{"formula": "tetragonal tantalum chromium boride (Ta2CrB2)", "sg": "P4/mbm", "xc": "Meep, on r²SCAN", "polarization extinction ratio (PER) of the wire grid at 365 nm [dB]": 38.7, "transmission of the wire grid at 365 nm [%]": 63}
{"formula": "SrZn2Ge2", "sg": "I4/mmm", "xc": "Meep, on r²SCAN", "polarization extinction ratio (PER) of the wire grid at 365 nm [dB]": 33.6, "transmission of the wire grid at 365 nm [%]": 67}
{"formula": "rhombohedral bismuth vanadium oxide (Bi6VO12)", "sg": "R-3", "xc": "Meep, on r²SCAN", "polarization extinction ratio (PER) of the wire grid at 365 nm [dB]": 8.7, "transmission of the wire grid at 365 nm [%]": 81}
{"formula": "orthorhombic GaTa4Te6Se2", "sg": "Imm2", "xc": "Meep, on r²SCAN+rVV10 with the gap of HSE06", "polarization extinction ratio (PER) of the wire grid at 365 nm [dB]": 23.1, "transmission of the wire grid at 365 nm [%]": 68}
{"formula": "orthorhombic intermetallic Mg5Ga2", "sg": "Ibam", "xc": "Meep, on r²SCAN", "polarization extinction ratio (PER) of the wire grid at 365 nm [dB]": 28.1, "transmission of the wire grid at 365 nm [%]": 80}
{"formula": "double perovskite Sr2TmRuO6", "xc": "Meep, on r²SCAN with the gap of HSE06", "polarization extinction ratio (PER) of the wire grid at 365 nm [dB]": 6.9, "transmission of the wire grid at 365 nm [%]": 79}
{"formula": "cubic strontium boride (SrB6)", "sg": "Pm-3m", "xc": "Meep, on r²SCAN", "polarization extinction ratio (PER) of the wire grid at 365 nm [dB]": 16.3, "transmission of the wire grid at 365 nm [%]": 74}
{"formula": "orthorhombic rhodium antimonide (RhSb)", "sg": "Pnma", "xc": "Meep, on r²SCAN", "polarization extinction ratio (PER) of the wire grid at 365 nm [dB]": 31.1, "transmission of the wire grid at 365 nm [%]": 65}